{"compound": "Y6MnGe2S14", "space_group": "P3", "method": "r2SCAN", "conduction-band effective mass parallel to the ab plane [mₑ]": 12, "me*[001] [mₑ]": 1.3}